Compound, Symmetry, System, Method, Remark, Result
GeIr, No. 198, -, HSE06, without LO-TO splitting, ω_max(Γ) 228 cm⁻¹
Cd2F6Mg, No. 162, on the lattice of MgZn2F6, DD-RSH-CAM, -, calculated energy band gap 10.07 eV
CaWO4, P2/c, -, PBEsol, -, average distance from the Ca site to its 6 nearest neighbors 2.343 Å
CuLiSc2Se4, No. 121, +1.8% shear strain between [100] and [001], PBEsol, -, calculated energy band gap 1.55 eV
ordered In0.5Ga0.5S, No. 160, -, SevenNet-l3i5+D3(BJ) (machine-learned potential), -, second-order elastic constant C44 5.50 GPa; ν_VRH 0.333
BaBi2GaLi, No. 119, on the lattice of LiBaAlBi2, mTASK, -, DOS near EF (about ±0.2 eV) 0.007 states/eV per atom
Mo2PtAu, Cmmm, -, OFR2, -, atomic volume 15.4 Å3/atom
ordered Ba2PCl0.5Br0.5, No. 10, -, r2SCAN+D4, -, formation enthalpy -1.95 eV/atom
Ba2NaSr, No. 216, -, LAK, -, formation enthalpy 0.08 eV/atom
PdSe8SrV2, No. 147, -, r²SCAN, -, formation enthalpy -0.70 eV/atom
MoW5, No. 164, -, HSE06, -, DOS near EF (about ±0.2 eV) 0.319 states/eV per atom
Ca2IrN2Rh, No. 47, on the lattice of Sr2IrRhN2, vdW-DF, -, DOS near EF (about ±0.2 eV) 0.386 states/eV per atom
AsCu3Se4, No. 215, -, PET-OMat-S (machine-learned potential), -, K0 64 GPa
Co2Fe8GaSn, No. 139, -, PBEsol+SOC, -, magnetic moment 1.81 μ_B/atom
V4C2PS, P-6m2, -, r²SCAN, -, atomic volume 11.1 Å3/atom
MnPt10W, No. 12, -, PBEsol, not the ground state; doubtful, "DOS near EF (about ±0.4 eV) 0.937 states/eV per atom; E_mix (ref. WPt5 and MnPt5, both Cmmm) -13.66 meV per atom"
Hf2S3Se3V, No. 156, on the lattice of Hf2SnS3Se3, r2SCAN+rVV10, -, DOS near EF (about ±0.2 eV) 0.375 states/eV per atom; electron spin polarization in an energy window around EF 91.32 %; highest spin moment of any atom 1.506 μB
Rb2Ge2SbBi, Cm, -, PET-OMat-S+D3(BJ) (machine-learned potential), -, largest normal-mode wavenumber at the simulation cell's Brillouin-zone center 212.2 cm⁻¹
Pt2Ta, No. 139, -, HSE06, -, formation enthalpy -0.94 eV/atom
BiInO2Sc, No. 107, +2.4% biaxial strain in the (001) plane, r²SCAN, without LO-TO splitting, ω_max(Γ) 522 cm⁻¹
Si3C, C2/m, "+1.5% biaxial strain in the (001) plane, other dimensions held", PET-OMat-S (machine-learned potential), -, lowest Γ-point phonon frequency excluding acoustic modes (imaginary reported as negative) 98.07 cm⁻¹
VPb2I6, C2/m, on the lattice of VSn2I6, HSE06, -, magnetic moment 0.33 μ_B/atom
La2PbSnO6, R-3, -, r²SCAN, -, formation enthalpy -2.64 eV/atom
CdCu2Se4Si, No. 31, +1% uniaxial strain along [100], r²SCAN, -, elastic strain energy 0.491 meV per atom; applied uniaxial stress (σ > 0 for tension) 0.703 GPa